r2SCAN gives W3Si5Ge (C2, no. 5) a mean distance from Si to its 10 nearest neighbours of 2.629 Å and a mean distance from Ge to its 10 nearest neighbours of 2.643 Å.